DFT results

formula & symmetry & functional & ΔE_f [eV/atom] & measured \\
\hline
AgCdVO₄ & Pnma & DFT-r2SCAN & -1.8 & - \\
MoTc₂B & Cmcm & DFT-r2SCAN & -0.3 & - \\
Li2HgS2 & Pna21 & r²SCAN+rVV10 & -0.9 & - \\
willemite-type zinc germanate & - & r²SCAN+rVV10 & -1.8 & - \\
KCoB3O6 & C2221 & DFT-r2SCAN & -2.2 & - \\
Ni₅Pt₃O₁₂ & R3c & DFT-r2SCAN & -0.9 & - \\
NaSr₄SiS₄ & Pban & DFT-r2SCAN & -2.0 & - \\
Zn4Ta2O9 & P-3c1 & HSEsol & -2.2 & - \\
Th₃AsN₃ & C2/m & DFT-r2SCAN & -1.9 & - \\
MoPt8 & I4/mmm & DFT-r2SCAN & -0.2 & - \\
Zr₇O₁₃(TeO₃) & P1 & DFT-r2SCAN & -3.4 & - \\
CoSe₂ (cobalt diselenide) & P3̄m1 & DFT-r2SCAN & -0.3 & CoSe2 (Pa-3): formation enthalpy = -92.5 kJ/mol (298.15 K, from cell measurements at 343 to 431 K, electrochemical cell) \\